Computed values

| crystal | symmetry | case | experiment | method | remark | result |
|---|---|---|---|---|---|---|
| intermetallic CoSn | P6_3/mmc | - | - | r²SCAN | - | volume per atom 16.7 Å^3/atom |
| rubidium potassium arsenide (RbK5As2) | P3m1 | (11-20) surface plane, 14.4 Å thin film | - | LDA | doubtful: it includes the strain energy of another functional's geometry | E_surf 0.30 J/m² |
| intermetallic Mg3RhAg2(110) | P4/mmm | 11.2 Å thin film | - | r²SCAN | - | electronic DOS in a window of about ±0.2 eV centered on the Fermi energy 0.358 states/eV per atom |
| Ru3Al2B2 | Cmmm | (100) surface, 6.0 Å film | - | r²SCAN | - | electron work function 4.10 eV |
| strontium iridium arsenide (SrIr2As2) | I4/mmm | - | - | r²SCAN | - | volume per atom 20.2 Å^3/atom |
| strontium silver chromium telluride (SrAgCrTe3) | P2_1/m | (010) surface plane, 4.2 Å thin film | - | HSE06 | - | total magnetic moment per atom 0.50 μB per atom |
| Ag2GeS3(010) | Imm2 | 11.6 Å thin film | - | PBEsol | - | E_surf 0.22 J/m² |
| intermetallic Ta8Co3NiAl12 | R-3m | - | - | MACE-MPA-0 (machine-learned potential) | - | ΔH_f -0.42 eV atom⁻¹ |
| β-lithium orthotantalate | C2/c | tin incorporated on the tantalum sublattice, site fraction 1/4 | - | vdW-DF | - | net spin magnetic moment per cell 1 Bohr magnetons; largest atomic spin magnetic moment 0.335 Bohr magnetons |
| theta-alumina | - | magnesium incorporated on the aluminum sublattice (6-fold site), site fraction 1/12 | undoped Al2O3 (θ, C2/m): band gap 7.4 eV | B3LYP | doubtful: the moment doesn't fit the electron count, so bands are partly filled on this k-mesh | calculated width of the largest electronic gap close to E_F 6.015 eV; calculated energy gap between occupied and unoccupied states 0.000 eV; net spin magnetic moment per cell 0.750 Bohr magnetons; largest atomic spin magnetic moment 0.140 Bohr magnetons |
| intermetallic CoAu3Al6 | P3m1 | cadmium incorporated on the gold sublattice (next to 7 Al), site fraction 1/12 | - | BEEF-vdW | - | electronic DOS in a window of about ±0.4 eV centered on the Fermi energy 0.289 states/eV per atom |
| HfTe3 | P21/m | W substituting for Hf, 1 in 8 | - | r2SCAN+rVV10 | - | electronic DOS in a window of about ±0.4 eV centered on the Fermi energy 0.282 states/eV per atom |
| IMgSbSe2 | C2/m | - | - | HSE06 | - | lattice parameter a 13.54 Å; length of lattice vector b 4.038 Å; cell length c 10.37 Å; calculated density 5.052 g/cm³; ⟨d_NN⟩ 2.693 Å; conventional unit cell angle β 91.66 ° |
| intermetallic Sc4PdNi3 | R-3m | gold incorporated on the palladium sublattice, site fraction 1/4 | - | r²SCAN | - | substitution energy 0.20 eV |
| Br2Pb3Te2 | P-1 | - | - | optPBE-vdW | - | average electron effective mass 0.24 m0 |
| lithium strontium copper fluoride (LiSrCuF6) | P312 | oxygen incorporated on the fluorine sublattice, site fraction 1/18 | - | PBEsol | - | net spin magnetic moment per cell 7 Bohr magnetons; largest atomic spin magnetic moment 1.129 Bohr magnetons |